Task: estimate the r2SCAN meta-GGA result for F_i migration in TiSi2 in Cmcm (highest saddle point along the three-dimensional migration path, F adjacent to 2 Si and 2 Ti).
Answer: lower vibrational energy ħω of F perpendicular to the migration path (host atoms fixed) 41 meV and upper local-mode energy ħω_⊥ of fluorine transverse to the path (frozen host) 52 meV

Q: What does r2SCAN meta-GGA give for a fluorine interstitial in Ti in P63/mmc (most favorable position, F 6-fold coordinated by Ti)?
A: The lowest of the three local vibrational mode energies of F (host atoms fixed) is 40 meV, the second-lowest of the three local vibrational mode energies of F (host atoms fixed) is 40 meV and the highest of the three localised-mode energies of fluorine (frozen host) is 44 meV.

Q: What does r2SCAN meta-GGA give for F_i migration in Mo3Si in Pm-3n (highest saddle point along the three-dimensional migration path, F adjacent to 3 Mo and 2 Si)?
A: The lower vibrational energy ħω of F perpendicular to the migration path (host atoms fixed) is 62 meV and the upper local-mode energy ħω_⊥ of fluorine transverse to the path (frozen host) is 62 meV.

Task: estimate the r2SCAN meta-GGA result for one fluorine atom captured by a single vacancy in W in Pm-3n (lowest-energy W site, F coordinated by 3 W).
Answer: lowest of the three local vibrational mode energies of F (host atoms fixed) 33 meV, second-lowest of the three local vibrational mode energies of F (host atoms fixed) 43 meV and highest of the three localised-mode energies of fluorine (frozen host) 47 meV

Q: What does r2SCAN meta-GGA give for F_i migration in TiSi in Pnma (highest saddle point along the three-dimensional migration path, F adjacent to 1 Si and 2 Ti)?
A: The lower vibrational energy ħω of F perpendicular to the migration path (host atoms fixed) is 55 meV and the upper local-mode energy ħω_⊥ of fluorine transverse to the path (frozen host) is 57 meV.